At the DFT (PBE) level, Li7Pt2As3 (space group P3m1) shows a density of 6.50 g/cc, an energy relative to competing phases of 20 meV atom⁻¹, a cohesive energy per atom of 3.26 eV/atom and a N(E_F) of 0.25 per eV per atom. At the r2SCAN+rVV10 level, tetragonal BiOBr shows a density of 8.05 g/cc, an energy relative to competing phases of -89 meV atom⁻¹ and a cohesive energy per atom of 3.56 eV/atom. Experimentally, it has a density of 8.08 g/cm³ (288 K). At the r2SCAN+rVV10 level, cinnabar (HgS) shows a density of 8.11 g/cc and a cohesive energy per atom of 2.15 eV/atom. In the lab, it shows a density of 8.09 g/cm³ (cinnabar). In the lab, HgS (phase not stated) shows a cohesive energy of 2.04 eV per atom (298 K). According to r2SCAN+rVV10, BaCu4S3 (space group Cmcm) has a density of 5.74 g/cc, an energy relative to competing phases of 7 meV atom⁻¹ and a cohesive energy per atom of 4.30 eV/atom.